compound	case	functional	remark	result
In-Ga-Zn oxide (amorphous, 2:1:3 metal atomic ratio)	Ga atom (bonded to 4 O; 2.75 Å from the defect) at an O vacancy holding two H (charge 0; as two H on metals; the missing O was bonded to 3 In and 1 Zn; nearest metals In at 2.0 Å, In at 2.1 Å, Zn at 2.5 Å, In at 2.6 Å and Zn at 3.2 Å)	r2SCAN meta-GGA	such values missed their lab check; a learned potential made the glass	quadrupole coupling C_Q of ⁷¹Ga 17.3 MHz; field-gradient asymmetry η 0.40
amorphous indium gallium oxide with an atomic In:Ga ratio of 1:2	Ga atom (bonded to 5 O; 3.10 Å from the defect) at interstitial H (charge -1; as a hydroxyl; nearest metals Ga at 2.4 Å, In at 2.8 Å, Ga at 2.9 Å, Ga at 3.1 Å and Ga at 3.4 Å)	LAK on r2SCAN geometries	such values missed their lab check; a learned potential made the glass; metals trap two of the electrons, and in HSE06 such forms are almost never as stable as charge +1	quadrupole coupling C_Q of ⁷¹Ga 15.9 MHz
amorphous In-Ga-Zn oxide (In:Ga:Zn = 1:4:1)	Ga atom (bonded to 4 O; 3.48 Å from the defect) at interstitial H (charge +1; as a hydroxyl; nearest metals Ga at 2.4 Å, Zn at 2.5 Å, Ga at 3.1 Å, Ga at 3.2 Å and Ga at 3.3 Å)	LAK on r2SCAN geometries	such values missed their lab check; a learned potential made the glass; includes a lasting rearrangement of the glass	quadrupole coupling C_Q of ⁷¹Ga 22.4 MHz
amorphous gallium zinc oxide with an atomic Ga:Zn ratio of 1:2	Ga atom (bonded to 3 O; to 4 O without the defect; 2.06 Å from the defect) at an O vacancy (charge 0; the missing O was bonded to 3 Ga and 1 Zn; nearest metals Ga at 1.6 Å, Ga at 1.7 Å, Ga at 2.1 Å, Zn at 2.4 Å and Ga at 3.1 Å)	HSE06 on r2SCAN geometries	such values missed their lab check; a learned potential made the glass	quadrupole coupling C_Q of ⁷¹Ga 45.3 MHz
amorphous Ga2O3	Ga atom (with a share of the trapped electrons; neighbours O at 1.89, 1.92 and 2.08 Å; nearest metal Ga at 2.54 Å; 1.28 Å from the defect) at an O vacancy with one H 2.9 Å away (charge -1; as H on metal; the missing O was bonded to 3 Ga; the metals nearest to the vacant site are Ga at 1.3 Å, Ga at 1.6 Å, Ga at 2.6 Å, Ga at 3.5 Å and Ga at 3.5 Å)	HSE06 on r2SCAN geometries	such values missed their lab check; a learned potential made the glass; metals trap two of the electrons	quadrupole coupling C_Q of ⁷¹Ga -34.6 MHz; field-gradient asymmetry η 0.75
amorphous gallium zinc oxide with an atomic Ga:Zn ratio of 2:1	Ga atom (bonded to 4 O at 1.84 to 1.89 Å) (the lower in coupling of 2 such), defect-free, quenched sample 5	HSE06 on r2SCAN geometries	such values missed their lab check; a learned potential made the glass	quadrupole coupling C_Q of ⁷¹Ga -17.0 MHz
amorphous indium gallium oxide with an atomic In:Ga ratio of 2:1	Ga atom (bonded to 5 O; 2.41 Å from the defect) at interstitial H (charge +1; as a hydroxyl; nearest metals Ga at 2.4 Å, Ga at 2.4 Å, Ga at 2.4 Å, In at 2.8 Å and In at 2.9 Å)	HSE06 on r2SCAN geometries	such values missed their lab check; a learned potential made the glass; the sign means little, as η is near 1	quadrupole coupling C_Q of ⁷¹Ga -11.3 MHz
In-Ga-Zn oxide (amorphous, 3:2:1 metal atomic ratio)	Ga atom (bonded to 4 O; 3.41 Å from the defect) at an O vacancy (charge 0; the missing O was bonded to 1 In, 1 Ga and 1 Zn; nearest metals Zn at 1.5 Å, Ga at 1.7 Å, In at 2.5 Å, In at 3.1 Å and Ga at 3.4 Å)	HSE06 on r2SCAN geometries	such values missed their lab check; a learned potential made the glass	quadrupole coupling C_Q of ⁷¹Ga -21.5 MHz
In-Ga-Zn oxide (amorphous, 2:3:1 metal atomic ratio)	Ga atom (bonded to 5 O; 3.91 Å from the defect) at an O vacancy with one H 2.0 Å away (charge -1; as H on metal; the missing O was bonded to 1 In and 2 Ga; the metals nearest to the vacant site are In at 1.5 Å, Ga at 2.0 Å, Ga at 2.6 Å, Zn at 3.3 Å and Ga at 3.4 Å)	LAK on r2SCAN geometries	such values missed their lab check; a learned potential made the glass; it may ionize in a larger cell; metals trap two of the electrons, and in HSE06 such forms are almost never as stable as charge +1	quadrupole coupling C_Q of ⁷¹Ga 17.3 MHz
amorphous indium gallium oxide with an atomic In:Ga ratio of 1:5	Ga atom (bonded to 4 O; 3.71 Å from the defect) at interstitial H (charge -1; as H on metal; nearest metals Ga at 1.5 Å, Ga at 2.7 Å, Ga at 2.8 Å, Ga at 2.9 Å and Ga at 3.1 Å)	r2SCAN meta-GGA	such values missed their lab check; a learned potential made the glass; usually not the lowest form at this charge	quadrupole coupling C_Q of ⁷¹Ga 19.0 MHz; field-gradient asymmetry η 0.76
amorphous indium gallium oxide with an atomic In:Ga ratio of 1:1	Ga atom (bonded to 4 O; 2.42 Å from the defect) at interstitial H (charge +1; as a hydroxyl; nearest metals Ga at 2.4 Å, In at 2.6 Å, In at 2.6 Å, In at 2.7 Å and In at 2.9 Å)	HSE06 on r2SCAN geometries	such values missed their lab check; a learned potential made the glass	quadrupole coupling C_Q of ⁷¹Ga 11.8 MHz
In-Ga-Zn oxide (amorphous, 2:1:2 metal atomic ratio)	Ga atom (bonded to 4 O; to 5 O without the defect; 2.06 Å from the defect) at an O vacancy (charge +2; the missing O was bonded to 2 In, 1 Ga and 1 Zn; nearest metals Ga at 2.1 Å, Zn at 2.4 Å, In at 2.4 Å, In at 2.7 Å and Ga at 3.0 Å)	LAK on r2SCAN geometries	such values missed their lab check; a learned potential made the glass; includes a lasting rearrangement of the glass	quadrupole coupling C_Q of ⁷¹Ga -21.1 MHz
amorphous Ga-Zn oxide (Ga:Zn = 1:1)	Ga atom (bonded to 4 O; 3.96 Å from the defect) at interstitial H (charge -1; as a hydroxyl; nearest metals Zn at 2.2 Å, Zn at 2.3 Å, Ga at 2.4 Å, Ga at 2.5 Å and Zn at 2.6 Å)	r2SCAN meta-GGA	such values missed their lab check; a learned potential made the glass; metals trap two of the electrons; includes a lasting rearrangement of the glass	quadrupole coupling C_Q of ⁷¹Ga -13.2 MHz; field-gradient asymmetry η 0.76
amorphous gallium zinc oxide with an atomic Ga:Zn ratio of 5:1	Ga atom (bonded to 5 O at 1.87 to 2.01 Å), defect-free, quenched sample 8	r2SCAN meta-GGA	such values missed their lab check; a learned potential made the glass	quadrupole coupling C_Q of ⁷¹Ga 23.9 MHz; field-gradient asymmetry η 0.18
non-crystalline InGaZnO4 formed by cooling at 3 kelvin per picosecond	Ga atom (neighbours O at 1.78, 1.83, 1.85 and 1.95 Å; nearest metal Ga at 3.00 Å; 3.45 Å from the defect) at interstitial H (charge +1; as a hydroxyl; nearest metals In at 2.6 Å, In at 2.6 Å, In at 2.6 Å, Zn at 2.7 Å and Zn at 3.0 Å)	HSE06 on r2SCAN geometries	such values missed their lab check; a learned potential made the glass; the sign means little, as η is near 1	quadrupole coupling C_Q of ⁷¹Ga -31.4 MHz; field-gradient asymmetry η 0.92
In-Ga-Zn oxide (amorphous, 1:3:2 metal atomic ratio)	Ga atom (bonded to 5 O; 3.86 Å from the defect) at an O vacancy (charge 0; the missing O was bonded to 1 In and 2 Ga; nearest metals Ga at 1.6 Å, Ga at 1.8 Å, In at 2.5 Å, Ga at 3.0 Å and Zn at 3.2 Å)	r2SCAN meta-GGA	such values missed their lab check; a learned potential made the glass	quadrupole coupling C_Q of ⁷¹Ga 22.8 MHz; field-gradient asymmetry η 0.75